Simulation summary

ZrHf [P-6m2], point defect V_Hf^0, 36-atom cell by DFT-PBE -> average outward movement of the atoms coordinating the defect site -0.008 angstrom, largest displacement magnitude among host-lattice atoms 0.031 angstrom
AlGa3As4 [P3m1], point defect V_Al^0, 32-atom cell by DFT-PBE -> average outward movement of the atoms coordinating the defect site -0.134 angstrom, largest displacement magnitude among host-lattice atoms 0.234 angstrom
MoSiC2 [P63mc], point defect V_Si^0, 32-atom cell by DFT-PBE -> average outward movement of the atoms coordinating the defect site 0.235 angstrom, largest displacement magnitude among host-lattice atoms 0.369 angstrom
SnGe3 [Cm], point defect V_Ge^0 (site 8 of 9), 24-atom cell by DFT-PBEsol -> average outward movement of the atoms coordinating the defect site -0.313 angstrom, largest displacement magnitude among host-lattice atoms 0.575 angstrom
Sn2GeSi [R3m], point defect Sn_Si^0, 28-atom cell by DFT-PBE -> average outward movement of the atoms coordinating the defect site 0.169 angstrom, largest displacement magnitude among host-lattice atoms 0.173 angstrom
Al2InScO6 [R3], point defect V_Al^0 (site 2 of 2), 40-atom cell by DFT-PBE -> average outward movement of the atoms coordinating the defect site 0.191 angstrom, largest displacement magnitude among host-lattice atoms 0.241 angstrom
Ge2Si [P3m1], point defect V_Ge^0 (site 7 of 8), 36-atom cell by DFT-PBE -> average outward movement of the atoms coordinating the defect site -0.256 angstrom, largest displacement magnitude among host-lattice atoms 0.306 angstrom
Mo4S7Se [P3m1], neutral Se vacancy, 48-atom cell by PBE+D3(BJ) -> average outward movement of the atoms coordinating the defect site -0.047 angstrom, largest displacement magnitude among host-lattice atoms 0.057 angstrom
Ge4SnSiN8 [R3m], point defect V_Ge^0 (4-fold site), 28-atom cell by DFT-PBEsol -> average outward movement of the atoms coordinating the defect site 0.125 angstrom, largest displacement magnitude among host-lattice atoms 0.217 angstrom
Pb2SeTe [P-1], point defect V_Pb^0 (next to 2 Se and 4 Te), 24-atom cell by DFT-PBEsol -> average outward movement of the atoms coordinating the defect site -0.025 angstrom, largest displacement magnitude among host-lattice atoms 0.226 angstrom
Mo2W2SeTe7 [Pm], point defect Te_W^0 (next to 2 Mo and 6 Te), 24-atom cell by PBE+D3(BJ) -> average outward movement of the atoms coordinating the defect site 0.215 angstrom, largest displacement magnitude among host-lattice atoms 0.573 angstrom
TiNbCN [R3m], neutral Ti-on-Nb antisite, 28-atom cell by DFT-PBEsol -> average outward movement of the atoms coordinating the defect site -0.033 angstrom, largest displacement magnitude among host-lattice atoms 0.035 angstrom
TaAgS3 [Cmcm], point defect V_Ta^0, 30-atom cell by DFT-PBEsol -> average outward movement of the atoms coordinating the defect site 0.106 angstrom, largest displacement magnitude among host-lattice atoms 0.482 angstrom
TaZrC2 [R-3m], point defect Zr_Ta^0, 28-atom cell by DFT-PBEsol -> average outward movement of the atoms coordinating the defect site 0.048 angstrom, largest displacement magnitude among host-lattice atoms 0.049 angstrom
α-tantalum hemicarbide, point defect V_Ta^0, under -1.5% of biaxial strain in the (0001) plane, 27-atom cell by DFT-PBEsol -> average outward movement of the atoms coordinating the defect site 0.059 angstrom, largest displacement magnitude among host-lattice atoms 0.060 angstrom
NbTaHfC3 [Imm2], point defect V_C^0 (site 3 of 3), 30-atom cell by DFT-PBEsol -> average outward movement of the atoms coordinating the defect site 0.092 angstrom, largest displacement magnitude among host-lattice atoms 0.130 angstrom
NbTiB2 [Amm2], point defect V_Ti^0, 28-atom cell by DFT-r2SCAN -> average outward movement of the atoms coordinating the defect site 0.039 angstrom, largest displacement magnitude among host-lattice atoms 0.092 angstrom
AlIn4As5 [Cm], point defect V_In^0 (site 1 of 4), 30-atom cell by DFT-r2SCAN -> average outward movement of the atoms coordinating the defect site -0.260 angstrom, largest displacement magnitude among host-lattice atoms 0.311 angstrom
cubic indium phosphide [F-43m], point defect V_P^0, 32-atom cell by DFT-PBEsol -> average outward movement of the atoms coordinating the defect site -0.253 angstrom, largest displacement magnitude among host-lattice atoms 0.253 angstrom
MgZn2S3 [P3m1], neutral Zn vacancy (site 2 of 2), under +1% of biaxial strain in the (0001) plane ({111} on the underlying cubic axes), 24-atom cell by DFT (LDA) -> average outward movement of the atoms coordinating the defect site -0.032 angstrom, largest displacement magnitude among host-lattice atoms 0.111 angstrom
GeSi3O8 [Pmmm], point defect V_O^0 (site 2 of 4), 36-atom cell by DFT-PBEsol -> average outward movement of the atoms coordinating the defect site -0.027 angstrom, largest displacement magnitude among host-lattice atoms 0.066 angstrom
NbSiC2 [R3m], neutral C vacancy (3-fold site), 28-atom cell by DFT-PBE -> average outward movement of the atoms coordinating the defect site 0.007 angstrom, largest displacement magnitude among host-lattice atoms 0.352 angstrom
CoAl5 [P2/m], neutral Al vacancy (next to 8 Al and 4 Co), under +2% of biaxial strain in the (001) plane ({111} on the underlying cubic axes), 24-atom cell by DFT-PBE -> average outward movement of the atoms coordinating the defect site -0.046 angstrom, largest displacement magnitude among host-lattice atoms 0.522 angstrom
SnSiGe2 [P1], point defect V_Si^0 (site 3 of 3), 24-atom cell by DFT (LDA) -> average outward movement of the atoms coordinating the defect site -0.537 angstrom, largest displacement magnitude among host-lattice atoms 2.028 angstrom
InScN2 [P3m1], point defect V_N^0 (site 4 of 6), 36-atom cell by DFT-r2SCAN -> average outward movement of the atoms coordinating the defect site 0.096 angstrom, largest displacement magnitude among host-lattice atoms 0.100 angstrom
hafnium ditelluride [P-3m1], point defect Te_Hf^0, 27-atom cell by PBE+D3(BJ) -> average outward movement of the atoms coordinating the defect site 0.085 angstrom, largest displacement magnitude among host-lattice atoms 0.104 angstrom
rock-salt SnP [Fm-3m], neutral Sn vacancy, 32-atom cell by DFT-PBE -> average outward movement of the atoms coordinating the defect site 0.096 angstrom, largest displacement magnitude among host-lattice atoms 0.096 angstrom
GaIn3As4 [P-43m], point defect V_In^0, 32-atom cell by DFT-PBE -> average outward movement of the atoms coordinating the defect site -0.318 angstrom, largest displacement magnitude among host-lattice atoms 0.338 angstrom
tetragonal bismuth oxybromide [P4/nmm], point defect V_Br^0, 24-atom cell by rVV10 -> average outward movement of the atoms coordinating the defect site -0.009 angstrom, largest displacement magnitude among host-lattice atoms 0.051 angstrom
Al3CoTi2 [Pmm2], point defect V_Al^0 (site 5 of 6), 48-atom cell by DFT-PBEsol -> average outward movement of the atoms coordinating the defect site -0.109 angstrom, largest displacement magnitude among host-lattice atoms 0.461 angstrom
La2Pd2ZnSn [Pc], neutral Pd-on-Sn antisite, 24-atom cell by DFT-PBEsol -> average outward movement of the atoms coordinating the defect site -0.008 angstrom, largest displacement magnitude among host-lattice atoms 0.179 angstrom
LiBGeO4 [I-4], point defect Li_Ge^0, 35-atom cell by DFT-PBE -> average outward movement of the atoms coordinating the defect site 0.146 angstrom, largest displacement magnitude among host-lattice atoms 0.203 angstrom